Computed values

Within hybrid DFT (HSE06), InGaAl4SbAs5 (space group Cm) is found to have an average nearest-neighbor distance around Sb (CN = 4) of 2.605 Å and an average nearest-neighbor distance around As (CN = 4) of 2.510 Å.